Computed values

one adsorbed Mo atom on a (111)-oriented Au substrate compressed by 1.5% along both in-plane directions was studied in RPBE (remark: not checked against measurements; the adatom is metastable, as it's lower once it enters or rearranges the surface), where its activation energy for adatom hopping along the easiest direction equals 0.038 eV.
Within HSE06 on r2SCAN geometries, an O atom (neighbours Ga at 1.82 Å (which has 4 O), Ga at 1.86 Å (4 O), Zn at 1.91 Å (3 O); 3.62 Å from the defect) at an O vacancy (charge 0; the missing O was bonded to 2 Ga and 1 Zn; nearest metals Ga at 0.9 Å, Ga at 2.0 Å, Zn at 2.2 Å, Zn at 2.9 Å and Ga at 3.2 Å) in a-In–Ga–Zn–O with cation ratio In:Ga:Zn = 2:3:1 (remark: such values missed their lab check; a learned potential made the glass; includes a lasting rearrangement of the glass) is found to have a C_Q (e²qQ/h) of ¹⁷O of 5.55 MHz and an electric field gradient asymmetry parameter of 0.57.
Ga,V-codoped polar orthorhombic ZrO2 (Pca2₁) with 3.12% Ga and 3.12% V on the cation sites (σ = 0, single SQS configuration, Zr30GaVO64) was studied in r2SCAN meta-GGA (remark: not checked against measurements), where its BH equals 183 GPa and its shear modulus G (VRH) equals 91 GPa.
the Ti(OH)Br3···H2O precursor complex on the gas-phase protolysis pathway to Ti(OH)2Br2 + HBr (in the singlet electronic state) was studied in r2SCAN-D4//ωB97X-D3(BJ) (remark: not checked against measurements), where its ΔH_298 with respect to the isolated reactants equals -35.8 kJ mol⁻¹.